First-principles data

compound & space group & functional & result \\
\hline
Y$_4$C$_2$SeS & No. 187 & r²SCAN & average Bader volume of Y 14.5 Å3; average Bader volume of C 21.4 Å3; average Bader volume of Se 30.0 Å3; average Bader volume of S 27.5 Å3 \\
Ba2ZrVO6 & I4/mmm & HSE06 & calculated band gap 2.26 eV \\
CaPa2Se6 & C2/m & HSE06 & calculated band gap 2.33 eV \\
La$_3$CoAl$_2$O$_9$ & No. 164 & r²SCAN+U & mean atoms-in-molecules (AIM) charge on La 2.16 e; mean atoms-in-molecules (AIM) charge on Co 1.53 e; mean atoms-in-molecules (AIM) charge on Al 2.60 e; mean atoms-in-molecules (AIM) charge on O -1.47 e \\
RbNpVO$_6$ & No. 5 & r²SCAN & ΔE$_{hull}$ 5 meV/atom; cohesive energy 5.72 eV atom⁻¹; crystal density 4.62 g/cm3; ΔH$_f$ (incl. SOC) -2.752 eV atom⁻¹ \\
C$_{17}$H$_{17}$NO$_4$Zn & No. 5 & r²SCAN+rVV10 & E$_{form}$ -0.28 eV atom⁻¹ \\
Mn$_2$TiO$_6$ & No. 12 & r²SCAN with spin–orbit coupling & magnetic anisotropy energy density 0.43 MJ/m³; MAE 0.13 meV per magnetic atom \\
Y$_3$ZrBi$_5$ & No. 193 & r²SCAN+rVV10 & bulk resistivity times mean free path along the axis where the product is largest 53.8 ×10⁻¹⁶ Ω m² \\